| Formula | Space group | Method | Frohlich parameter (hole) | Fröhlich α for electrons |
|---|---|---|---|---|
| Cd4Te3S | Pmm2 | DFT-r2SCAN | 0.76 | 0.34 |
| InSe3 | P1 | DFT-r2SCAN | 1.4 | 0.78 |
| sanbornite (BaSi2O5) | - | DFT-r2SCAN | 9.7 | 3.2 |
| wurtzite-stannite Cu2CdGeS4 | Pmn21 | DFT-r2SCAN | 0.60 | 0.26 |